Relaxed structures from a DFT study of Ge on Y's site next to a vacancy of O in Y2O3 (Ia-3)

They can include metastable forms and reference structures, such as a clean host or a free molecule. Learned potentials proposed many of the starting structures, and made any amorphous part.

A periodic cell (GeO95Y63, charge -1), relaxed in DD-r2SCAN (26.7% exact exchange):
159
Lattice="0 -10.5661 -10.5661 10.5661 0 10.5661 -10.5661 -10.5661 0" pbc="T T T"
O -1.616 -11.833 -9.402
O -4.132 -14.239 -9.303
O -6.571 -16.988 -8.935
Y -7.982 -18.529 -8.062
Y -4.944 -15.835 -7.926
Y -2.642 -13.206 -7.923
Y -0.345 -10.577 -7.925
O -6.553 -14.673 -6.893
O -4.015 -11.712 -6.884
O 1.318 -9.421 -6.885
O -4.153 -17.355 -6.525
O -8.962 -17.129 -6.471
O -1.16 -12.163 -6.542
O -3.672 -14.555 -6.427
O -1.584 -9.293 -6.431
Y -5.286 -13.201 -5.626
Y 0.018 -7.924 -5.626
Y -2.623 -16.162 -5.266
Y -7.916 -15.527 -5.305
Y -2.642 -10.905 -5.278
Y 2.603 -10.346 -5.289
Y -5.124 -18.538 -4.935
Y -0.005 -13.216 -4.938
O -6.858 -17.157 -4.172
O -1.595 -14.574 -4.106
O 1.538 -11.823 -4.069
O -3.675 -9.291 -4.118
O -3.596 -19.859 -3.983
O -1.135 -17.43 -3.985
O -6.44 -14.268 -4.039
O -4.13 -12.166 -4.016
O 1.145 -8.989 -4.015
O -1.16 -6.89 -4.019
O 4.054 -9.442 -3.829
O -3.997 -17.041 -3.686
O -9.309 -14.708 -3.71
O 1.271 -14.682 -3.667
O -1.289 -11.719 -3.674
Y -5.635 -15.874 -2.667
Y -7.935 -13.217 -2.657
Y 2.649 -7.944 -2.686
Y -2.61 -18.474 -2.584
Y -0.325 -15.839 -2.618
Y -2.652 -13.206 -2.63
Y 2.642 -13.202 -2.643
Y -4.937 -10.571 -2.634
Y 0.317 -10.57 -2.618
Y 5.642 -10.565 -2.638
Y -2.65 -7.923 -2.63
Y -0.347 -5.284 -2.647
O -6.549 -11.735 -1.665
O -1.271 -19.984 -1.581
O 1.286 -17.009 -1.594
O -4.007 -14.735 -1.632
O 4.011 -11.701 -1.609
O -1.296 -9.42 -1.569
O 1.265 -6.469 -1.631
O -1.157 -14.235 -1.254
O -9.42 -12.195 -1.285
O 4.122 -6.923 -1.295
O -1.174 -3.689 -1.275
O -6.901 -14.632 -1.218
O 1.156 -12.169 -1.249
O -3.68 -11.836 -1.152
O 6.883 -11.83 -1.167
O 1.601 -9.303 -1.164
O -4.136 -8.965 -1.235
O 6.438 -8.963 -1.237
O -1.601 -6.555 -1.155
O -1.563 -17.106 -1.12
O 3.676 -14.564 -1.149
Y 0.023 -18.519 -0.351
Y -5.325 -13.227 -0.36
Y 5.286 -13.203 -0.349
Y -0.014 -7.935 -0.334
Y 2.648 -16.181 -0.003
Y -2.642 -15.5 0.003
Y -7.891 -10.943 0.035
Y 2.64 -10.907 0.002
Y -2.684 -10.224 0.032
Y 7.924 -10.224 0.01
Y 2.629 -5.634 -0.017
Y -2.655 -4.956 0.009
Y 5.281 -7.923 0.346
Y 0.001 -2.65 0.339
Y -0.008 -13.195 0.358
Y -5.34 -7.948 0.364
O -7.109 -9.099 0.894
O -6.636 -12.419 1.095
O 1.553 -4.056 1.141
O 1.594 -14.576 1.155
O -4.124 -14.265 1.241
O -1.607 -11.814 1.157
O 3.686 -9.301 1.156
O -3.689 -6.573 1.19
O 6.895 -6.558 1.152
O 1.134 -17.434 1.263
O 4.127 -12.166 1.263
O -1.209 -8.963 1.294
O 9.42 -8.966 1.277
O 1.155 -6.914 1.26
O -1.284 -14.664 1.618
O 1.267 -11.714 1.609
O 6.555 -9.407 1.615
O 4.018 -6.436 1.576
O -1.291 -4.135 1.603
O 1.223 -1.159 1.607
O -4.119 -9.459 1.691
Y 0.334 -15.835 2.644
Y -2.696 -13.176 2.607
Y 2.641 -13.202 2.642
Y 4.94 -10.562 2.643
Y 2.652 -7.918 2.64
Y 7.93 -7.921 2.643
Y 0.333 -5.289 2.635
Y 5.624 -5.273 2.631
Y 2.656 -2.616 2.635
Y -0.336 -10.55 2.655
Y -2.674 -7.952 2.754
Ge -4.857 -9.908 3.369
O -4.152 -11.653 3.584
O 1.304 -9.409 3.673
O -1.277 -6.437 3.719
O 9.3 -6.435 3.684
O 4.015 -4.178 3.678
O 1.15 -14.24 4.006
O -1.217 -12.154 4.002
O 4.145 -8.959 4.014
O 6.443 -6.875 4.013
O 1.104 -3.725 4.026
O 3.684 -11.827 4.122
O 1.62 -6.551 4.114
O 6.885 -3.983 4.108
O -1.48 -9.291 4.172
O 3.461 -1.494 4.363
Y 5.219 -2.624 4.923
Y 0.04 -7.905 4.966
Y -2.683 -10.831 5.254
Y 2.652 -10.217 5.286
Y 7.919 -5.615 5.272
Y 2.638 -4.93 5.274
Y -0.027 -13.196 5.609
Y 5.282 -7.915 5.63
O 1.59 -11.839 6.413
O 3.676 -6.554 6.442
O 8.958 -4.017 6.434
O 1.183 -8.964 6.548
O 6.425 -1.574 6.517
O 4.13 -3.69 6.565
O -1.284 -11.72 6.872
O 4.033 -9.404 6.882
O 6.554 -6.433 6.885
Y 0.343 -10.578 7.918
Y 4.939 -5.279 7.922
Y 7.92 -2.634 7.901
Y 2.658 -7.949 7.953
O 6.545 -4.121 8.965
O 4.144 -6.853 9.303
O 1.555 -9.328 9.351

A periodic cell (GeO95Y63, charge +3), relaxed in r2SCAN:
159
Lattice="0 -10.6089 -10.6089 10.6089 0 10.6089 -10.6089 -10.6089 0" pbc="T T T"
O -1.6 -11.877 -9.452
O -4.149 -14.327 -9.341
O -6.59 -17.064 -8.994
Y -7.978 -18.585 -8.053
Y -4.979 -15.907 -7.958
Y -2.665 -13.266 -7.96
Y -0.351 -10.61 -7.957
O -6.586 -14.745 -6.907
O -4.03 -11.77 -6.911
O 1.307 -9.45 -6.91
O -6.285 -20.287 -6.767
O -4.21 -17.567 -6.584
O -1.158 -12.224 -6.593
O -8.96 -17.209 -6.481
O -3.705 -14.652 -6.466
O -1.594 -9.335 -6.468
Y -0.002 -7.939 -5.671
Y -5.311 -13.256 -5.645
Y -2.664 -16.253 -5.299
Y -7.955 -15.563 -5.302
Y -2.654 -10.953 -5.31
Y 2.579 -10.182 -5.245
Y -0.004 -13.269 -4.995
Y -5.248 -18.571 -4.927
O 1.736 -11.911 -4.301
O -6.897 -17.21 -4.167
O -1.601 -14.643 -4.17
O -3.688 -19.939 -4.122
O -3.695 -9.342 -4.129
O -1.172 -17.516 -4.032
O -6.469 -14.3 -4.006
O -4.139 -12.213 -4.023
O 1.182 -9.012 -4.044
O -1.142 -6.931 -4.028
O 4.033 -9.436 -3.754
O -4.053 -17.096 -3.705
O -9.333 -14.741 -3.68
O 1.29 -14.749 -3.736
O -1.227 -11.783 -3.721
Y -5.654 -15.9 -2.65
Y -0.332 -15.913 -2.665
Y -2.634 -13.262 -2.675
Y 2.676 -13.272 -2.655
Y -2.64 -18.563 -2.631
Y -7.965 -13.247 -2.624
Y -4.965 -10.609 -2.645
Y 0.338 -10.609 -2.642
Y 5.653 -10.608 -2.634
Y -2.651 -7.965 -2.648
Y 2.663 -7.94 -2.633
Y -0.339 -5.308 -2.649
O -1.28 -20.053 -1.603
O 1.275 -17.063 -1.609
O -4.041 -14.727 -1.599
O 4.029 -11.762 -1.627
O -1.267 -9.488 -1.606
O 1.277 -6.478 -1.609
O -6.561 -11.762 -1.481
O -1.158 -14.311 -1.287
O -9.451 -12.194 -1.258
O 1.162 -12.223 -1.325
O 6.449 -8.995 -1.27
O 4.142 -6.904 -1.271
O -1.161 -3.705 -1.27
O -1.609 -17.179 -1.16
O 3.699 -14.634 -1.179
O -3.675 -11.899 -1.168
O 6.91 -11.877 -1.166
O 1.603 -9.335 -1.173
O -4.126 -9.022 -1.234
O -1.602 -6.595 -1.158
O -6.893 -14.616 -1.102
Y -0.006 -18.563 -0.351
Y -5.244 -13.259 -0.347
Y 5.309 -13.263 -0.342
Y -0.011 -7.965 -0.336
Y 2.651 -16.243 -0.012
Y -2.644 -15.576 -0.014
Y -7.96 -10.862 0.02
Y 2.657 -10.949 -0.001
Y -2.648 -10.293 -0.026
Y 7.953 -10.258 0.006
Y 2.657 -5.672 -0.012
Y -2.659 -4.985 0.003
Y 0.013 -13.264 0.321
Y -5.348 -7.942 0.314
Y -0.035 -2.634 0.318
Y 5.305 -7.959 0.355
O -6.961 -9.223 1.055
O 1.618 -4.027 1.137
O 1.598 -14.64 1.151
O -1.619 -11.893 1.151
O 3.687 -9.322 1.156
O -3.7 -6.637 1.169
O 6.902 -6.558 1.171
O 1.174 -17.542 1.276
O -4.166 -14.294 1.285
O 4.141 -12.212 1.267
O -1.242 -9.013 1.276
O 9.455 -8.997 1.279
O 1.14 -6.911 1.275
O -1.285 -14.745 1.608
O 1.257 -11.763 1.589
O 6.577 -9.437 1.613
O 4.016 -6.434 1.638
O -1.273 -4.147 1.598
O 1.312 -1.17 1.623
O -6.292 -11.89 1.676
O -4.198 -9.638 1.726
Y 2.573 -2.748 2.53
Y -2.627 -13.277 2.595
Ge -5.388 -10.636 2.613
Y 0.308 -5.334 2.642
Y 5.65 -5.316 2.641
Y 0.359 -15.91 2.654
Y 2.652 -13.253 2.651
Y -0.358 -10.608 2.651
Y 4.958 -10.608 2.655
Y -2.669 -7.954 2.688
Y 2.644 -7.965 2.662
Y 7.958 -7.957 2.651
O -4.301 -11.699 3.634
O 1.255 -9.448 3.695
O -1.314 -6.479 3.684
O 9.352 -6.465 3.696
O 4.056 -3.957 3.7
O 1.145 -14.302 4.032
O -1.25 -12.208 4.026
O 4.137 -8.995 4.033
O 6.464 -6.889 4.034
O 1.195 -3.665 3.969
O 3.691 -11.88 4.142
O 1.589 -6.555 4.145
O -1.627 -9.336 4.152
O 6.962 -4.018 4.159
Y -0.002 -7.959 4.971
Y 5.462 -2.781 5.025
Y -2.646 -10.924 5.334
Y 2.65 -10.267 5.306
Y 7.989 -5.677 5.322
Y 2.66 -4.95 5.296
Y 5.307 -7.964 5.648
Y -0.005 -13.259 5.651
O 3.703 -6.566 6.446
O 1.609 -11.884 6.478
O 9 -4.031 6.47
O 1.157 -8.992 6.577
O 4.181 -3.694 6.558
O 6.488 -1.6 6.56
O -1.282 -11.747 6.9
O 4.028 -9.458 6.927
O 6.593 -6.473 6.918
Y 2.647 -7.946 7.943
Y 0.344 -10.601 7.957
Y 4.978 -5.315 7.96
Y 7.977 -2.652 7.979
O 6.587 -4.145 8.998
O 4.15 -6.901 9.324
O 1.599 -9.327 9.443

A periodic cell (GeO95Y63, charge +1), relaxed in r2SCAN:
159
Lattice="0 -10.6089 -10.6089 10.6089 0 10.6089 -10.6089 -10.6089 0" pbc="T T T"
O -1.584 -11.878 -9.442
O -4.146 -14.304 -9.338
O -6.603 -17.035 -8.984
Y -8.048 -18.532 -8.104
Y -4.973 -15.9 -7.963
Y -2.646 -13.259 -7.959
Y -0.317 -10.617 -7.956
O -6.581 -14.741 -6.905
O -4.026 -11.77 -6.913
O 1.376 -9.452 -6.909
O -4.23 -17.569 -6.574
O -1.149 -12.215 -6.581
O -8.974 -17.187 -6.481
O -3.697 -14.652 -6.467
O -1.559 -9.34 -6.462
Y -5.307 -13.254 -5.648
Y 0.025 -7.953 -5.639
Y -2.643 -16.249 -5.309
Y -7.955 -15.555 -5.301
Y -2.648 -10.949 -5.304
Y 2.586 -10.401 -5.269
Y -0.014 -13.274 -4.961
Y -5.219 -18.496 -4.857
O -1.619 -14.651 -4.153
O -3.675 -19.927 -4.132
O -6.9 -17.187 -4.149
O 1.541 -11.884 -4.093
O -3.693 -9.335 -4.141
O -1.17 -17.519 -4.033
O -6.466 -14.296 -4.013
O -4.153 -12.213 -4.031
O 1.147 -9.03 -4.017
O -1.146 -6.915 -4.03
O 4.046 -9.449 -3.868
O -4.038 -17.072 -3.678
O 1.269 -14.756 -3.7
O -9.331 -14.741 -3.686
O -1.294 -11.777 -3.693
Y -0.344 -15.913 -2.652
Y -2.664 -13.264 -2.658
Y -4.965 -10.606 -2.652
Y 5.648 -10.617 -2.67
Y 2.635 -7.962 -2.664
Y -2.627 -18.575 -2.625
Y -5.668 -15.878 -2.616
Y 2.646 -13.271 -2.649
Y -7.958 -13.241 -2.627
Y 0.311 -10.617 -2.621
Y -2.653 -7.954 -2.649
Y -0.341 -5.299 -2.648
O -1.283 -20.062 -1.602
O 1.273 -17.069 -1.605
O -4.048 -14.733 -1.588
O 4.022 -11.745 -1.634
O -1.294 -9.453 -1.587
O 1.28 -6.477 -1.619
O -6.569 -11.757 -1.541
O -1.167 -14.31 -1.278
O -9.443 -12.205 -1.264
O 1.158 -12.224 -1.261
O -4.152 -9.003 -1.261
O 6.451 -9.007 -1.287
O 4.139 -6.919 -1.286
O -1.157 -3.69 -1.267
O -1.607 -17.189 -1.159
O 3.695 -14.621 -1.156
O -3.692 -11.891 -1.167
O 6.907 -11.875 -1.176
O 1.605 -9.333 -1.159
O -1.606 -6.577 -1.156
O -6.9 -14.609 -1.111
Y -0.004 -18.576 -0.361
Y 5.308 -13.254 -0.349
Y -5.277 -13.215 -0.297
Y -0.014 -7.957 -0.335
Y 2.65 -16.229 -0.021
Y -2.658 -15.575 -0.001
Y 2.647 -10.954 0.004
Y -7.931 -10.884 0.032
Y -2.68 -10.283 -0.002
Y 7.958 -10.274 0.006
Y 2.653 -5.653 0.012
Y -2.65 -4.965 0.006
Y -0.008 -13.259 0.343
Y -5.352 -7.956 0.325
Y 5.304 -7.965 0.344
Y 0.028 -2.65 0.349
O -7.095 -9.11 0.952
O 1.596 -14.634 1.162
O -1.62 -11.885 1.152
O 3.695 -9.338 1.162
O -3.708 -6.608 1.176
O 6.924 -6.594 1.156
O 1.635 -4.022 1.176
O 1.126 -17.501 1.269
O -4.164 -14.323 1.275
O 4.142 -12.216 1.268
O -1.223 -9 1.282
O 9.476 -9.01 1.279
O 1.151 -6.913 1.273
O -6.204 -11.906 1.483
O -1.294 -14.747 1.612
O 1.262 -11.763 1.614
O -4.155 -9.597 1.649
O 6.588 -9.455 1.608
O 4.032 -6.479 1.603
O -1.27 -4.143 1.608
O 1.325 -1.156 1.616
Y -2.683 -13.265 2.626
Y -0.366 -10.613 2.65
Y 0.346 -5.296 2.649
Y 0.329 -15.883 2.667
Y 2.65 -13.252 2.651
Ge -5.434 -10.589 2.704
Y 4.96 -10.607 2.654
Y -2.687 -7.975 2.669
Y 2.647 -7.96 2.653
Y 7.975 -7.964 2.654
Y 5.655 -5.328 2.657
Y 2.689 -2.617 2.706
O -4.152 -11.71 3.58
O 1.256 -9.452 3.69
O -1.317 -6.475 3.682
O 9.349 -6.467 3.702
O 4.037 -4.182 3.679
O 1.152 -14.292 4.037
O -1.218 -12.217 4.027
O 4.14 -8.998 4.031
O 6.481 -6.925 4.033
O 1.163 -3.687 4.022
O 3.695 -11.878 4.143
O -1.632 -9.339 4.146
O 1.587 -6.578 4.145
O 6.922 -4.018 4.139
O 3.526 -1.483 4.386
Y -0.008 -7.961 4.956
Y 5.269 -2.671 4.971
Y -2.671 -10.95 5.298
Y 2.646 -10.26 5.302
Y 7.964 -5.647 5.303
Y 2.651 -4.964 5.299
Y 5.305 -7.958 5.648
Y -0.008 -13.252 5.652
O 1.608 -11.88 6.47
O 3.696 -6.586 6.457
O 9.006 -4.028 6.468
O 6.466 -1.597 6.55
O 1.155 -8.993 6.571
O 4.147 -3.716 6.591
O -1.29 -11.753 6.896
O 4.027 -9.458 6.918
O 6.586 -6.463 6.91
Y 0.346 -10.611 7.955
Y 2.652 -7.958 7.956
Y 4.972 -5.305 7.951
Y 7.962 -2.654 7.956
O 6.584 -4.14 9.003
O 4.146 -6.883 9.326
O 1.576 -9.345 9.418

A periodic cell (GeO95Y63, charge -1), relaxed in r2SCAN:
159
Lattice="0 -10.6089 -10.6089 10.6089 0 10.6089 -10.6089 -10.6089 0" pbc="T T T"
O -1.622 -11.883 -9.442
O -4.151 -14.296 -9.339
O -6.601 -17.053 -8.974
Y -8.015 -18.601 -8.091
Y -4.966 -15.9 -7.959
Y -2.653 -13.259 -7.956
Y -0.345 -10.62 -7.957
O -6.582 -14.735 -6.921
O -4.03 -11.757 -6.912
O 1.324 -9.461 -6.913
O -4.172 -17.429 -6.556
O -1.163 -12.212 -6.571
O -9.002 -17.197 -6.493
O -3.688 -14.613 -6.452
O -1.591 -9.329 -6.456
Y -5.307 -13.256 -5.648
Y 0.017 -7.956 -5.647
Y -2.635 -16.228 -5.289
Y -7.949 -15.591 -5.325
Y -2.653 -10.948 -5.299
Y 2.614 -10.384 -5.311
Y -5.151 -18.61 -4.956
Y -0.006 -13.27 -4.959
O -6.889 -17.225 -4.187
O -1.603 -14.632 -4.126
O -6.464 -14.325 -4.052
O 1.546 -11.873 -4.09
O -3.69 -9.326 -4.138
O -3.612 -19.939 -4.006
O -1.139 -17.502 -4
O -4.149 -12.215 -4.031
O 1.146 -9.024 -4.028
O -1.163 -6.917 -4.033
O 4.068 -9.481 -3.843
O -4.016 -17.109 -3.703
O -9.345 -14.769 -3.724
O 1.277 -14.744 -3.682
O -1.297 -11.765 -3.689
Y -5.659 -15.937 -2.676
Y -7.967 -13.27 -2.667
Y 2.653 -13.256 -2.653
Y 2.659 -7.975 -2.696
Y -0.347 -5.305 -2.657
Y -2.622 -18.55 -2.596
Y -0.327 -15.903 -2.629
Y -2.663 -13.26 -2.641
Y -4.958 -10.614 -2.645
Y 0.318 -10.612 -2.629
Y 5.664 -10.609 -2.65
Y -2.661 -7.955 -2.641
O -6.577 -11.779 -1.67
O -1.278 -20.067 -1.589
O 1.292 -17.076 -1.601
O -4.021 -14.797 -1.64
O 4.026 -11.747 -1.616
O -1.303 -9.46 -1.577
O 1.273 -6.493 -1.637
O -1.16 -14.293 -1.262
O -9.459 -12.243 -1.289
O 1.159 -12.219 -1.257
O 4.141 -6.951 -1.3
O -1.176 -3.703 -1.281
O -6.93 -14.688 -1.219
O 3.69 -14.622 -1.152
O -3.694 -11.886 -1.155
O 6.911 -11.88 -1.17
O 1.608 -9.338 -1.166
O -4.155 -9.001 -1.243
O 6.462 -9 -1.245
O -1.607 -6.583 -1.157
O -1.571 -17.178 -1.124
Y 0.022 -18.593 -0.352
Y -5.345 -13.28 -0.36
Y 5.308 -13.256 -0.349
Y -0.014 -7.968 -0.334
Y 2.658 -16.245 -0.004
Y -2.653 -15.564 0.003
Y -7.921 -10.987 0.039
Y 2.651 -10.951 0.002
Y -2.694 -10.266 0.03
Y 7.956 -10.266 0.01
Y 2.639 -5.656 -0.016
Y -2.666 -4.978 0.009
Y 5.302 -7.955 0.347
Y 0.001 -2.661 0.34
Y -0.008 -13.249 0.358
Y -5.361 -7.979 0.363
O -7.132 -9.141 0.909
O -6.656 -12.465 1.105
O 1.561 -4.069 1.145
O 1.601 -14.633 1.157
O -4.143 -14.323 1.248
O -1.613 -11.865 1.159
O 3.701 -9.337 1.158
O -3.705 -6.601 1.192
O 6.922 -6.587 1.155
O 1.136 -17.505 1.271
O 4.145 -12.215 1.27
O -1.209 -9 1.299
O 9.46 -9.002 1.283
O 1.158 -6.942 1.267
O -1.291 -14.727 1.624
O 1.274 -11.76 1.615
O 6.583 -9.448 1.621
O 4.032 -6.46 1.584
O -1.298 -4.153 1.61
O 1.231 -1.162 1.614
O -4.131 -9.498 1.688
Y -2.704 -13.233 2.617
Y 0.334 -5.31 2.646
Y 5.646 -5.295 2.642
Y 2.669 -2.624 2.646
Y 0.334 -15.898 2.656
Y 2.652 -13.255 2.653
Y -0.336 -10.594 2.665
Y 4.961 -10.606 2.653
Y 2.662 -7.95 2.65
Y 7.962 -7.953 2.654
Y -2.683 -7.985 2.762
Ge -4.876 -9.946 3.385
O -4.161 -11.707 3.6
O 1.311 -9.45 3.687
O -1.284 -6.461 3.734
O 9.335 -6.459 3.698
O 4.029 -4.196 3.693
O 1.153 -14.296 4.021
O -1.217 -12.204 4.017
O 4.163 -8.995 4.029
O 6.466 -6.903 4.028
O 1.108 -3.74 4.041
O 3.699 -11.877 4.141
O 1.627 -6.58 4.133
O 6.914 -3.999 4.127
O -1.488 -9.327 4.189
O 3.485 -1.492 4.373
Y 5.242 -2.635 4.944
Y 0.039 -7.938 4.987
Y -2.692 -10.879 5.275
Y 2.662 -10.26 5.307
Y 7.951 -5.638 5.294
Y 2.648 -4.952 5.296
Y -0.026 -13.25 5.632
Y 5.303 -7.947 5.652
O 1.598 -11.888 6.439
O 3.691 -6.582 6.466
O 8.994 -4.031 6.458
O 6.451 -1.582 6.546
O 1.185 -9.001 6.577
O 4.148 -3.704 6.593
O -1.289 -11.766 6.902
O 4.047 -9.444 6.91
O 6.582 -6.457 6.913
Y 7.953 -2.645 7.934
Y 0.345 -10.621 7.952
Y 2.668 -7.98 7.985
Y 4.96 -5.301 7.954
O 6.573 -4.14 9.001
O 4.161 -6.882 9.338
O 1.564 -9.362 9.394
